Calculated properties

| formula | symmetry | theory | C44 [GPa] | Poisson's ratio (Hill) | longitudinal sound speed in the polycrystalline material [km s⁻¹] | polycrystalline transverse sound velocity [km s⁻¹] | Debye temperature from elastic wave velocities [K] |
|---|---|---|---|---|---|---|---|
| La2Ni2O5 | P42/m | r²SCAN | 50.40 | 0.312 | 5.871 | 3.070 | 433.5 |
| Mg3Ir2RhGa3 | P-62m, no. 189 | PBEsol | 55.51 | 0.313 | 4.783 | 2.497 | 334.9 |